DFT results

Crystal & Space group & Case & Functional & Remark & Result \\
\hline
tetragonal Ti2Mo2Ru & No. 139 & (110) slab, 6.5-Å-thick slab & PET-MAD-S 1.6 (machine-learned potential) & - & surface energy 2.9 J m⁻² \\
orthorhombic SiTe & No. 36 & sheet, 1-layer & rVV10 & - & cleaving energy 0.4 J m⁻² \\
ferberite (FeWO4) & - & (001) slab, 9.8-Å-thick slab & PBEsol & doubtful: this method may have relaxed the cell to another structure than the given one & IP 6.2 eV \\
orthorhombic NbSiC2 & No. 31 & neutral V_C center (next to 3 Nb and 1 Si), 32-atom simulation cell & vdW-DF-C09 & - & D(E) averaged from about 0.4 eV below to about 0.4 eV above EF 0.447 states/eV per atom \\
BaPtAs2O8 & P-3 & - & HSE06 & - & calculated largest spacing between adjacent energy levels near the Fermi level 4.194 eV; calculated HOMO-LUMO gap 4.194 eV \\
YAg2In & - & (110) film, around 10 angstroms thick, outermost silver swapped out for cadmium & r2SCAN & - & D(E) averaged from about 0.2 eV below to about 0.2 eV above EF 0.377 states/eV per atom \\
tetragonal MgTiGa2 & No. 123 & neutral Ti_Ga center, 32-atom supercell, referenced to the pure elements & rev-vdW-DF2 & doubtful: it includes the strain energy of another functional's geometry & defect formation enthalpy ΔHf 0.9 eV \\
trigonal Co3Pd2Ni3 & No. 156 & - & HSE06 & doubtful: the cell isn't fully relaxed & E_form 0.0 eV atom⁻¹ \\